DFT results

[DFT (LDA)] La-substituted wurtzite GaN (16.7% cation-site substitution), stress-free, one quasi-random Ga40La8N48 cell (remark: not checked against measurements): low-frequency dielectric constant for E ⊥ c, clamped cell = 13.08, static dielectric tensor component ε_33 at fixed strain = 14.87
[r2SCAN+rVV10] isolated slab with 5 metal-atom layers built from bulk ferroelectric Pca21 Hf0.5Zr0.5O2 in the (111) orientation, polar axis c, Hf and Zr in alternate planes, with 2 × (OH⁻ added on the positive face and H⁺ added on the negative face) per 45 Å² cell (remark: not checked against measurements): E(parent bulk) − E(monoclinic P21/c bulk) = 38.7 meV per cation
[r2SCAN+rVV10] otherwise hydrogen-covered (000-1) face of 4H-SiC with bilayer steps, reaction SiH3* + H* → SiH2* + H2(g) (elimination from an adsorbed fragment; the group's H leaves with the other site's H, and its Si atom bonds to that site) at an atom of a step's edge and a top atom bonded to it (Si-SiH3 and C-H), 2.62 nm² cell: d(H–H) at the TS (bond formed) = 1.13 Å, TS distance between the Si and C atoms that become bonded = 1.94 Å, d(Si–H) at the TS (bond cleaved) = 1.76 Å, d(C–H) at the TS (bond cleaved) = 1.40 Å, lower limit of the transition-state imaginary frequency = 1445 cm⁻¹
[scalar-relativistic r2SCAN] two-atom system of uncharged Cs and Au in free space, lowest electronic state found: HOMO energy at 0.9 Å = -3.07 eV, HOMO energy at 1 Å = -3.15 eV, HOMO energy at 1.1 Å = -3.19 eV, HOMO energy at 1.2 Å = -3.20 eV, HOMO energy at 1.3 Å = -3.21 eV, HOMO energy at 1.4 Å = -3.22 eV
[HSE06-D3(BJ)//r2SCAN+rVV10] hydroxylated (101) face of α-cristobalite (SiO2) bearing 4.9 Q³ silanols per nm², etch step (*O)GeF3 + H2O(g) → *OH + GeF3(OH)(g) (H2O breaking the last Ge-O back bond; once the site has reacted with 2 HF; Ge in place of the reacting Si atom; the site also has a dative bond to *OH), 1.63 nm² cell (remark: not checked against measurements): binding energy of the reactant to the surface (negative if bound) = -0.77 eV, energy of the separated products relative to the separated reactants = 0.20 eV, reaction energy from separated reactants to separated products at the most favorable site found = 0.09 eV, reaction energy from separated reactants to adsorbed products = -0.65 eV, desorption energy E_des of the volatile product = 0.85 eV
[LAK on r2SCAN geometries] amorphous In-Zn oxide (In:Zn = 1:3), Zn atom (bonded to 4 O at 1.94 to 2.02 Å) (the 2nd highest in coupling of 3 such), defect-free, quenched sample 4 (remark: such values missed their lab check; a learned potential made the glass): ⁶⁷Zn quadrupolar coupling constant C_Q = 16.6 MHz
[ωB97M-V//ωB97X-D3(BJ)] breakup of the free negative ion RuOBr4⁻ into RuOBr3⁻ and Br fragments (remark: not checked against measurements; unsure, as CCSD(T) disagrees): dissociation energy D_0 = 1.38 eV
[r2SCAN (VASP)] Ge [Fd-3m], interstitial O at the (111) extrinsic stacking fault, charge 0, relative to its lowest site in the bulk (remark: not checked against measurements): segregation energy at a site with 2 germanium neighbours, 0.0 Å from the fault centre = 0.079 eV, segregation energy at a site with 2 germanium neighbours, 2.1 Å from the fault centre = -0.056 eV, segregation energy at a site with 2 germanium neighbours, 3.3 Å from the fault centre = -0.078 eV
[rev-vdW-DF2//r2SCAN+rVV10] otherwise H-covered Si(110), reaction Si2H6(g) → Si2H5* + H* (dissociative adsorption) at two bonded surface atoms (bare Ge and bare Ge), 1.25 nm² cell (remark: not checked against measurements): binding energy before reaction (negative if bound) = -0.39 eV, overall reaction energy, from the separated reactants to the product = -1.50 eV
[r2SCAN-D4//ωB97X-D3(BJ)] gas-phase ion-pair dissociation e⁻ + SeBr4 → SeBr3⁺ + Br⁻ + e⁻ (remark: not checked against measurements): thermochemical threshold at 0 K = 6.01 eV
[rev-vdW-DF2] antiparallel bilayer of CdI2-type CaCl2 on InSe in AbbA AcB stacking, sites lettered from the bottom, anions in capitals, strained to a common lattice (remark: not checked against measurements; sensitive to the choice of valence shells): energy with respect to the AbbA BaC stacking configuration = 68.61 meV per unit cell, d_int (distance between the layers' facing atomic planes) = 3.772 Å
[r2SCAN on r2SCAN+rVV10 geometries] Pb in place of Hf at the 180° domain wall on (010) in polar orthorhombic (Pca21) Hf0.5Zr0.5O2, with the tetragonal pattern reversed and the polar layers in register, which is locally Pbca, cations ordered in planes that alternate along c, charge 0, defect at (0, 0, 0) of the non-polar parent's cell, one defect per 53 Å² of wall (remark: not checked against measurements): defect–domain-wall binding energy (positive = attractive) = 0.016 eV, magnitude of ΔE between the domains on either side of the wall = 0.001 eV
[r2SCAN on PBEsol geometries] structurally amorphous ZrSi, melt-quenched (remark: a learned potential made the glass): approximate zirconium share of the summed partial densities of states at the Fermi energy = 87 %, approximate silicon share of the summed partial densities of states at the Fermi energy = 13 %
[CCSD(T)//ωB97X-D3(BJ)] bond scission in a free Ru(CO)2(N2) molecule to form Ru(CO)(N2) and CO (remark: not checked against measurements): bond dissociation energy D_0 = 1.92 eV
[r2SCAN on HSE06 geometries] wurtzite OZn [P63mc], Cu on the Zn site (Cu_Zn), charge +1, spin 1, about C1 symmetry, nucleus: Cu with 4 O at 1.88 to 1.91 Å, part of the defect and with the most spin: integrated spin magnetization in the atom's Voronoi volume = 0.897 electrons
[harmonic transition-state theory on optB88-vdW//rev-vdW-DF2] dissociation of adsorbed Al(CH3CH(CH3)O)I into adsorbed Al(CH3CH(CH3)O) and adsorbed I on the Al-terminated Al3Ti(110) surface (remark: the same calculation in rev-vdW-DF2 missed its lab check on barriers): log10 of the forward rate constant in s⁻¹ at 200 °C = 5.7, log10 of the forward rate constant in s⁻¹ at 300 °C = 7.0, log10 of the forward rate constant in s⁻¹ at 400 °C = 7.9, log₁₀(k_−1/s⁻¹), reverse step, per site with θ = 1 for each reacting adsorbate, T = 300 °C = 12.8